optB88-vdW//rev-vdW-DF2 predicts that SiH3Cl adsorbed on Si-terminated ZrSi2(021) (axes c < a < b) (remark: the same calculation in rev-vdW-DF2 missed its lab check on binding energies) has a ΔG_ads (harmonic approximation, 200 °C, 10 Pa) of 0.64 eV, a ΔG_ads (harmonic approximation, 300 °C, 10 Pa) of 0.87 eV and a ΔG_ads (harmonic approximation, 400 °C, 10 Pa) of 1.10 eV.
RPBE//rev-vdW-DF2 predicts that Al(acac)(CH₃)₂ on the Mo(321) surface (acac: acetylacetonate) (remark: the same calculation in rev-vdW-DF2 missed its lab check on binding energies; some starts fell apart, so it may be short-lived) has a ΔG_ads (harmonic approximation, 200 °C, 10 Pa) of 0.09 eV, a ΔG_ads (harmonic approximation, 300 °C, 10 Pa) of 0.42 eV and a ΔG_ads (harmonic approximation, 400 °C, 10 Pa) of 0.74 eV.
optB88-vdW//rev-vdW-DF2 predicts that C₂H₂ on Cu(111) (remark: the same calculation in rev-vdW-DF2 missed its lab check on binding energies) has a ΔG_ads (harmonic approximation, 200 °C, 10 Pa) of -0.12 eV, a ΔG_ads (harmonic approximation, 300 °C, 10 Pa) of 0.13 eV and a ΔG_ads (harmonic approximation, 400 °C, 10 Pa) of 0.39 eV.
rev-vdW-DF2 gives CH3CCN(CH3)CH3 adsorbed on Al/Ni-terminated NiAl(110) (remark: this method missed its lab check on binding energies) a ΔG_ads (harmonic approximation, 200 °C, 10 Pa) of -0.71 eV, a ΔG_ads (harmonic approximation, 300 °C, 10 Pa) of -0.39 eV and a ΔG_ads (harmonic approximation, 400 °C, 10 Pa) of -0.07 eV.
r²SCAN+rVV10//rev-vdW-DF2 gives adsorbed Al(C₂H₅)F₂ on Al-terminated Al₃Ti(110) (remark: the same calculation in rev-vdW-DF2 missed its lab check on binding energies) a ΔG_ads (harmonic approximation, 200 °C, 10 Pa) of -0.81 eV, a ΔG_ads (harmonic approximation, 300 °C, 10 Pa) of -0.53 eV and a ΔG_ads (harmonic approximation, 400 °C, 10 Pa) of -0.25 eV.
rev-vdW-DF2 predicts that SiF2 adsorbed on Ir(211) (remark: this method missed its lab check on binding energies) has a ΔG_ads (harmonic approximation, 200 °C, 10 Pa) of -2.06 eV, a ΔG_ads (harmonic approximation, 300 °C, 10 Pa) of -1.81 eV and a ΔG_ads (harmonic approximation, 400 °C, 10 Pa) of -1.56 eV.
r²SCAN+rVV10//rev-vdW-DF2 predicts that the CH₃OH adsorbate on the mixed molybdenum/nitrogen termination of beta-Mo₂N(001) (remark: the same calculation in rev-vdW-DF2 missed its lab check on binding energies) has a ΔG_ads (harmonic approximation, 200 °C, 10 Pa) of 0.10 eV, a ΔG_ads (harmonic approximation, 300 °C, 10 Pa) of 0.34 eV and a ΔG_ads (harmonic approximation, 400 °C, 10 Pa) of 0.57 eV.
RPBE//rev-vdW-DF2 gives Al(C2H5)2Cl adsorbed on Al/Ir-terminated IrAl(110) (remark: the same calculation in rev-vdW-DF2 missed its lab check on binding energies) a ΔG_ads (harmonic approximation, 200 °C, 10 Pa) of 0.73 eV, a ΔG_ads (harmonic approximation, 300 °C, 10 Pa) of 1.03 eV and a ΔG_ads (harmonic approximation, 400 °C, 10 Pa) of 1.32 eV.